Simulation summary

crystal; system; functional; d_min(Ga–As) [angstrom]; longest Ga–As bond length [angstrom]; bond length between surface Ga and adsorbate Co [angstrom]
clean GaAs(110) surface; "surface Ga atom (bonded to 3 As, and to Co of the adsorbate; 0.3 Å below the adsorbate-free surface's top heavy atom) beside intact adsorbed CoCp(CO)2, surface concentration Γ = 0.74 nm⁻²"; r²SCAN+rVV10; 2.45; 2.50; 2.84